{"compound": "rhombohedral SnTl₃Br₆", "space_group": "R3̄, No. 148", "method": "r2SCAN+rVV10", "mean Bader basin volume (Tl) [Å³]": 34.2, "mean Bader basin volume (Sn) [Å³]": 18.5, "mean Bader basin volume (Br) [Å³]": 37.8}
{"compound": "monoclinic Zn₃CoY₂", "space_group": "Cm, No. 8", "method": "r2SCAN", "elastic constant (C44) [GPa]": 31.6, "elastic constant (C55) [GPa]": 32.2, "elastic constant (C66) [GPa]": 33.6, "elastic constant (C15) [GPa]": -1.5, "elastic constant (C25) [GPa]": 11.3, "elastic constant (C35) [GPa]": 0.4}